Calculated properties

Within r2SCAN0, NaAg2VS3Se (Cm, no. 8) is found to have a computed smallest direct gap of 2.549 eV.
Within HSE06+D3, SnBiSe3 (R-3, no. 148) (biaxial ε∥ = +0.8%, (0001) plane) is found to have a computed smallest direct gap of 0.584 eV, an energy relative to the unstrained cell of 0.980 meV/atom and a mean in-plane stress, positive in tension of 0.665 GPa.
Within DFT (LDA), ZrSn3Se8 (P-3m1, no. 164) is found to have a computed smallest direct gap of 0.284 eV.
Within GW (G0W0@HSE06), Tl6WO12 (R-3) is found to have a computed smallest direct gap of 1.282 eV.
Within DFT-r2SCAN, InAlB2P4 (P3m1) (remark: doubtful: the gap is so narrow that the bands may be crossed or inverted) is found to have a computed smallest direct gap of 0.196 eV.
Rb2TeCl4Br2 (I4/mmm, no. 139) (+1.6% [110] uniaxial strain) was studied in RS-DDH, where its computed smallest direct gap equals 4.242 eV.
C10H8N2 (P21/c) (+3% uniaxial strain along [001], other dimensions held) was studied in HSE06+D3, where its computed smallest direct gap equals 4.233 eV.
Within r2SCAN+D3(BJ), InSH (Pm, no. 6) (uniaxial [001] strain of +2%, laterally clamped) is found to have a computed smallest direct gap of 1.990 eV.
Pb3O2Br2 (C2/m, no. 12) was studied in DFT-r2SCAN, where its computed smallest direct gap equals 1.966 eV.
KSbI4 (C2/m, no. 12) (biaxial ε∥ = -0.75%, (100) plane) was studied in TM, where its computed smallest direct gap equals 1.772 eV.
Within DFT-HSE06, Sc3GaAl3N7 (R3m) (-1% uniaxial strain along [1-100]) is found to have a computed smallest direct gap of 3.092 eV.
Al2Ga2S5Se (C2, no. 5) was studied in SCAN, where its computed smallest direct gap equals 1.751 eV.
Within DFT-HSE06, Cd2Hg2Te3S (P1, no. 1) is found to have a computed smallest direct gap of 0.713 eV.
Within DFT-HSE06, La3Cu3Bi4 (I-43d, no. 220) (-1% [110] uniaxial strain) is found to have a computed smallest direct gap of 0.575 eV.
Within DFT (LDA), C4H5N3O2 (P1, no. 1) (+2% [010] uniaxial strain) is found to have a computed smallest direct gap of 2.325 eV.
Within SOGGA, Sc2S2Te (P-3m1, no. 164) is found to have a computed smallest direct gap of 1.022 eV.